Simulation summary

Crystal, Space group, System, Theory, Remark, Result
the second transition state in the aqueous cleavage of the W-O bond of WO2(OH)-OWO2OH (a cluster model of WO3) by HBr, -, "3 further explicit waters, etchant at 1 mol/L, its parts already together, a path on which the metal first binds the new group; at this point: 2 H transfers", B3LYP-D4/C-PCM, -, W–O(leaving group) distance 1.875 angstrom; magnitude of the imaginary vibrational frequency 147 1/cm
the reaction Rh(MeCp)(chd)* → Rh(chd)* + (MeCp)* on Rh(111) precovered with 7.6 O per nm², -, "1.57 nm² cell, chd: 1,3-cyclohexadiene", harmonic transition-state theory on RPBE//rev-vdW-DF2, "includes a transfer of charge that depends on the cell, and is probably overstated; the layer has a lower arrangement that the search missed; the search may have missed a lower arrangement of the layer; may be too fast, as any rise to the separated fragments isn't counted", log10 of the rate constant of the forward reaction in s⁻¹ at 200 °C -5.8; log10 of the rate constant of the forward reaction in s⁻¹ at 300 °C -2.5; log10 of the rate constant of the forward reaction in s⁻¹ at 400 °C -0.2
one Br atom on free-standing graphene with a divacancy whose 4 rim atoms are replaced by N and O in turn, -, at the penetration transition state, rev-vdW-DF2 on r2SCAN+rVV10 geometries, bonds of the sheet break open, total spin magnetic moment 0.58 μB
alpha-quartz SiO2, P3221, "Sn on Si's site next to a vacancy of Si, net spin 1 μB at charge -1 and 0 μB at charge -2, in a metastable form at charge -2", hybrid DFT (HSE06), the same atoms are lower as another defect; it has rearranged away from the named sites, (−/2−) level relative to the valence band maximum 3.76 eV; (−/2−) level's depth below the conduction band minimum 4.07 eV